Ca2O6ScTa in No. 123 / LAK / ΔEf: -3.4 eV atom⁻¹